SevenNet-0 (machine-learned potential) predicts that barium tantalum tin oxide (Ba₂TaSnO₆) in P4/mmm (+4.5% biaxial strain in the (001) plane, other dimensions held) has a strain energy per atom of 54.36 meV/atom and an average in-plane normal stress (+ tensile, − compressive) of 12.06 GPa.
CHGNet 0.3.0 (machine-learned potential) gives In2GaAlSe6 in R3 (+3% uniaxial strain along [0001]) a strain energy per atom of 1.675 meV/atom and a uniaxial normal stress (compression negative) of 0.743 GPa.